[a mean-field microkinetic model on RPBE//rev-vdW-DF2 (worse than guessing on published processes)] WCl6/Si2H6 thermal ALD process for W on W(110), doses: 10 Pa for 2 s then 100 Pa for 10 s, with 5 s purges (remark: this model missed its lab check; some by-products' volatility is assumed; self-limited growth): net W growth per cycle (300 °C) = 1.1 atoms/nm², net W growth per cycle (400 °C) = 3.4 atoms/nm²